Simulation summary

compound, system, method, remark, "desorption energy, ΔE_des [eV]"
H-covered (11-20) face of 4H-SiC, "reaction H* → H(g) (desorption of a radical) at a surface Si atom, 1.07 nm² cell", ωB97M-V//r2SCAN+rVV10, not checked against measurements, 4.17